Simulation summary

| compound | system | method | IAO partial charge of Al [e] | mean intrinsic atomic orbital charge per malonate ligand [e] |
|---|---|---|---|---|
| [Al(C3H2O4)3]3- in aqueous media | octahedral, singlet, ligand bound by 6 carboxyl O; ligand, in any protonation state: malonate | ωB97M-V/SMD//B3LYP-D4 with no outer waters | 1.36 | -1.45 |